Simulation summary

compound & space group & case & functional & N(E) within ~0.4 eV of E$_F$ [states/eV per atom] & spin polarisation in the vicinity of the Fermi level [%] & largest single-site spin moment (m$_{max}$) [μ_B] \\
\hline
USb & Fm-3m & neutral vacant U site, 32-atom host supercell & DFT-PBEsol & 3.189 & 84.13 & 2.241 \\